{"compound": "LiAuI₄", "space_group": "C2/c, #15", "method": "r²SCAN+rVV10", "E_f [eV per atom]": -0.5}
{"compound": "ordered MnNiSb₀.₅As₀.₅", "space_group": "I4̄2d, #122", "method": "r2SCAN meta-GGA", "E_f [eV per atom]": -0.4}